First-principles data

formula  space group  system  theory  V/N [Å³/atom]
Ag₂O₁₁Ta₄  R3̄c  -  r²SCAN  12.1
LuNiₓCr₁₋ₓO₃ (x = 0.5)  Pnma  substitutionally disordered alloy  r2SCAN+U  10.5